DFT results

cubic Sr2CrReO6 [Fm-3m, no. 225] / DFT (PBE) (remark: doubtful) / volume: 12.1 Å3/atom
In4GaSb5 [Imm2] / PET-OMAD-S (machine-learned potential) / volume: 33.3 Å3/atom